Calculated properties

| formula | space group | functional | calculated least direct gap [eV] |
|---|---|---|---|
| H18 Mg8 Os3 Si1 | #221 | HSE06 | 3.59 |